{"formula": "native oxide of Co metal (wurtzite CoO(0001) model, 5.7 bridging OH groups per nm²)", "case": "H2 adsorbed on a full inhibitor layer of 3-hexyne (bound by hexyne + H* → C6H11*; 2.8 per nm²), simulation cell cross-section 1.40 nm²", "xc": "r2SCAN+rVV10", "Δμ per cell on adsorption (positive for positive end outward) [e Å]": 0.00, "zero-point energy correction to the adsorption energy [eV]": 0.02, "harmonic adsorption entropy at 250 °C and 1 bar [J/(mol K)]": -40}
{"formula": "bare TiN(100)", "case": "H2 adsorbed on a full inhibitor layer of acetic acid (bound by AcOH → C2H3O2* + ½ H2; 5.6 per nm²), 1.78 nm² cell", "xc": "r2SCAN+rVV10", "Δμ per cell on adsorption (positive for positive end outward) [e Å]": -0.03, "adsorbate-induced work function shift [eV]": 0.03, "zero-point energy correction to the adsorption energy [eV]": 0.07, "harmonic adsorption entropy at 250 °C and 1 bar [J/(mol K)]": -86}
{"formula": "amorphous HfO2 surface with 6.7 OH per nm², after dissociative adsorption Mo(cht)(CO)3 → Mo(cht)(CO)2* + CO", "case": "H2 adsorbed, simulation cell cross-section 1.19 nm²", "xc": "r2SCAN+rVV10", "remark": "one patch of a glass that a learned potential made; the precursor's own reaction is doubtful; the reference surface relaxed to a lower form", "Δμ per cell on adsorption (positive for positive end outward) [e Å]": -0.01, "zero-point energy correction to the adsorption energy [eV]": 0.07, "harmonic adsorption entropy at 250 °C and 1 bar [J/(mol K)]": -82}
{"formula": "Mo(110)-(2×1)-O (0.5 ML, threefold hollow sites)", "case": "MoOCl4 adsorbed, simulation cell cross-section 1.12 nm²", "xc": "r2SCAN+rVV10", "remark": "a lower, reacted state exists; a structure isn't fully relaxed; includes a rearrangement of the surface", "Δμ per cell on adsorption (positive for positive end outward) [e Å]": -0.47, "adsorbate-induced work function shift [eV]": 0.75, "zero-point energy correction to the adsorption energy [eV]": 0.01}
{"formula": "AlN(0001), with NH2 on three in four of the top Al atoms and NH3 on the rest, carrying the product of Mo(PhEt)2 → Mo(PhEt)* + PhEt", "case": "H2 adsorbed, simulation cell cross-section 1.00 nm²", "xc": "r2SCAN+rVV10", "remark": "its electronic state is in doubt; the polar slab has an unscreened field; the precursor's own reaction is doubtful", "Δμ per cell on adsorption (positive for positive end outward) [e Å]": 0.01, "zero-point energy correction to the adsorption energy [eV]": 0.04, "harmonic adsorption entropy at 250 °C and 1 bar [J/(mol K)]": -58}
{"formula": "Si(100)-(2×1), with one H on each dimer atom, carrying the product of Si-H* + Ru(C6H6)(chd) → Si-Ru(C6H6)(chd·H)*", "case": "H2 adsorbed, simulation cell cross-section 1.18 nm²", "xc": "r2SCAN+rVV10", "Δμ per cell on adsorption (positive for positive end outward) [e Å]": -0.01, "zero-point energy correction to the adsorption energy [eV]": 0.04, "harmonic adsorption entropy at 250 °C and 1 bar [J/(mol K)]": -64}
{"formula": "bare Cu(111)", "case": "tris(acetylacetonato)rhodium adsorbed, 1.48 nm² cell", "xc": "r2SCAN+rVV10", "remark": "a lower, reacted state exists", "Δμ per cell on adsorption (positive for positive end outward) [e Å]": 1.17, "adsorbate-induced work function shift [eV]": -1.43, "zero-point energy correction to the adsorption energy [eV]": -0.05, "harmonic adsorption entropy at 250 °C and 1 bar [J/(mol K)]": -219}
{"formula": "Ru (0001), bare", "case": "H2O adsorbed on a full inhibitor layer of N,N-dimethylaniline (bound by PhNMe2 → C8H10N* + ½ H2; 1.9 per nm²), simulation cell cross-section 1.57 nm²", "xc": "r2SCAN+rVV10", "Δμ per cell on adsorption (positive for positive end outward) [e Å]": -0.04, "adsorbate-induced work function shift [eV]": 0.05, "zero-point energy correction to the adsorption energy [eV]": 0.04, "harmonic adsorption entropy at 250 °C and 1 bar [J/(mol K)]": -115}
{"formula": "a-MoO3 with 4.1 OH/nm² (Mo native oxide model)", "case": "dicarbonyl(methylcyclopentadienyl)(nitrosyl)molybdenum adsorbed, simulation cell cross-section 1.46 nm²", "xc": "r2SCAN+rVV10", "remark": "one patch of a glass that a learned potential made", "Δμ per cell on adsorption (positive for positive end outward) [e Å]": 0.43, "zero-point energy correction to the adsorption energy [eV]": 0.03, "harmonic adsorption entropy at 250 °C and 1 bar [J/(mol K)]": -201}
{"formula": "F-terminated amorphous SiO2 (4.1 F nm⁻²)", "case": "bis(ethylbenzene)molybdenum adsorbed, simulation cell cross-section 1.45 nm²", "xc": "r2SCAN+rVV10", "remark": "one patch of a glass that a learned potential made; the slab has a lower form", "Δμ per cell on adsorption (positive for positive end outward) [e Å]": 0.10, "zero-point energy correction to the adsorption energy [eV]": 0.02}
{"formula": "hydroxylated monoclinic ZrO2(-111), with 4.5 bridging OH per nm², carrying the product of O-H* + MoCp2H2 → O-MoH2(C5H5)* + CpH", "case": "H2 adsorbed, simulation cell cross-section 1.33 nm²", "xc": "r2SCAN+rVV10", "Δμ per cell on adsorption (positive for positive end outward) [e Å]": 0.03, "zero-point energy correction to the adsorption energy [eV]": 0.08, "harmonic adsorption entropy at 250 °C and 1 bar [J/(mol K)]": -89}
{"formula": "W (110), bare", "case": "H2O adsorbed on a full inhibitor layer of (diethylamino)trimethylsilane (bound by SiMe3(NEt2) → SiC7H18N* + ½ H2; 2.0 per nm²), simulation cell cross-section 1.48 nm²", "xc": "r2SCAN+rVV10", "Δμ per cell on adsorption (positive for positive end outward) [e Å]": -0.10, "adsorbate-induced work function shift [eV]": 0.13, "zero-point energy correction to the adsorption energy [eV]": 0.07, "harmonic adsorption entropy at 250 °C and 1 bar [J/(mol K)]": -136}
{"formula": "SiC (4H polytype, (0001) surface, one H bound to each top Si)", "case": "methoxo(methyl)bis(methylcyclopentadienyl)hafnium adsorbed, simulation cell cross-section 0.98 nm²", "xc": "r2SCAN+rVV10", "remark": "on the hexagonally stacked one of this polytype's two terraces", "Δμ per cell on adsorption (positive for positive end outward) [e Å]": -0.22, "zero-point energy correction to the adsorption energy [eV]": 0.00, "harmonic adsorption entropy at 250 °C and 1 bar [J/(mol K)]": -194}
{"formula": "amorphous WO3 with 4.1 OH per nm² (a model of tungsten's native oxide), carrying the product of O-H* + Ru(EtCp)(NC4H4) → O-Ru(EtCp)* + pyrrole", "case": "H2 adsorbed, simulation cell cross-section 1.46 nm²", "xc": "r2SCAN+rVV10", "remark": "includes a rearrangement of the surface; one patch of a glass that a learned potential made; the reference surface relaxed to a lower form", "Δμ per cell on adsorption (positive for positive end outward) [e Å]": 0.18, "zero-point energy correction to the adsorption energy [eV]": 0.15, "harmonic adsorption entropy at 250 °C and 1 bar [J/(mol K)]": -120}
{"formula": "amorphous Si3N4 surface with 4.3 NH2 nm⁻² and 4.3 NH nm⁻²", "case": "bis(ethylcyclopentadienyl)manganese adsorbed, simulation cell cross-section 1.16 nm²", "xc": "r2SCAN+rVV10", "remark": "crowded by its periodic images; includes a change of spin, on which the methods differ by about 1 eV; one patch of a glass that a learned potential made; the slab has a lower form", "Δμ per cell on adsorption (positive for positive end outward) [e Å]": 0.00, "zero-point energy correction to the adsorption energy [eV]": 0.10, "harmonic adsorption entropy at 250 °C and 1 bar [J/(mol K)]": -251}
{"formula": "uncovered cubic TaN(100) in a distorted form", "case": "aniline adsorbed, simulation cell cross-section 1.54 nm²", "xc": "r2SCAN+rVV10", "remark": "a structure isn't fully relaxed; the ideal slab's distortion is peculiar to this cell", "Δμ per cell on adsorption (positive for positive end outward) [e Å]": 0.16, "adsorbate-induced work function shift [eV]": -0.21, "zero-point energy correction to the adsorption energy [eV]": -0.04, "harmonic adsorption entropy at 250 °C and 1 bar [J/(mol K)]": -209}